DFT results

Si(100)-(2×1), with one Cl on each dimer atom versus amorphous SiO2 with 4.1 OH per nm², initial uptake of AsH3 with no inhibitor, precursor at 10 Pa by transition-state theory on optB88-vdW//r2SCAN+rVV10 (no better than guessing on published processes) (remark: r2SCAN+rVV10 missed its lab check on sticking probabilities; first steps on ideal surfaces, not a film's selectivity; one patch of a glass that a learned potential made; the limits are for a further step that takes 1 s or no time; the slab has a lower form; this approach missed its lab check on selectivity) => log10 relative uptake rate (Cl-terminated Si vs. SiO2, 400 °C, lower limit) 5.2, log10 relative uptake rate (Cl-terminated Si vs. SiO2, 500 °C, lower limit) 4.5, log10 relative uptake rate (Cl-terminated Si vs. SiO2, 600 °C, lower limit) 3.9, upper bound on log10 of the ratio of the uptake rate on Cl-terminated Si to that on SiO2 at 400 °C 7.2, upper bound on log10 of the ratio of the uptake rate on Cl-terminated Si to that on SiO2 at 500 °C 6.2, upper bound on log10 of the ratio of the uptake rate on Cl-terminated Si to that on SiO2 at 600 °C 5.4